Simulation summary

AgCuTl2Cl6 [I4/mmm], Ge substituting for Tl, 1 in 8 by DFT-PBEsol => N(E) within ~0.4 eV of EF 0.254 states/eV per atom
MoAl2 [Cmcm] by DFT-HSE06 => N(E) within ~0.4 eV of EF 0.195 states/eV per atom
Ti2AlC MAX phase [P63/mmc], Cr substituting for Ti, 1 in 16 by DFT-HSE06 => N(E) within ~0.4 eV of EF 0.283 states/eV per atom
CdHg2Te3 [F222], Ga at the Hg position, on 1 of 10 sublattice sites by DFT-PBEsol => N(E) within ~0.4 eV of EF 0.374 states/eV per atom
Sc2AsSe [P4/mmm] by DFT-PBEsol => N(E) within ~0.4 eV of EF 0.373 states/eV per atom
Rh3Bi2Se2 [C2/m], Cl at the Se position, on 1 of 8 sublattice sites by DFT-PBEsol => N(E) within ~0.4 eV of EF 0.471 states/eV per atom
Mg2Sc3Ag3 [C2/m] by HISS => N(E) within ~0.4 eV of EF 0.500 states/eV per atom
ScPt5Pd2 [C2/m], Ni substituting for Pt (next to 8 Pt and 4 Sc), 1 in 20 by DFT-r2SCAN => N(E) within ~0.4 eV of EF 0.828 states/eV per atom, spin polarization around the Fermi energy -7.38 %, net spin magnetization integrated over the cell 2.84 Bohr magnetons, largest on-site spin moment 0.974 Bohr magnetons
Ti4CuAl [P4/mmm], neutral Ti-on-Cu antisite defect, calculated in a cell of 24 atoms by DFT-PBEsol => N(E) within ~0.4 eV of EF 1.087 states/eV per atom
MnPd5Ni6 [Pmm2] by BLYP => N(E) within ~0.4 eV of EF 1.442 states/eV per atom, spin polarization around the Fermi energy -44.44 %, largest on-site spin moment 3.215 Bohr magnetons
Pt3In2 [P63/mmc] by AM05 (remark: doubtful) => N(E) within ~0.4 eV of EF 0.226 states/eV per atom
Sc4AsTe4 [C2/m], neutral missing Te atom (4-fold site), calculated in a cell of 27 atoms by DFT-HSE06 => N(E) within ~0.4 eV of EF 0.368 states/eV per atom